Calculated properties

| Crystal | Space group | Case | Functional | E_ads of CO (RPBE) [eV] |
|---|---|---|---|---|
| Pd3SnGe2 | Pnma | (001) surface plane, slab: large | RPBE | -0.68 |
| MnAg5In2 | Pmm2 | (010) surface plane, slab: large | RPBE | -0.71 |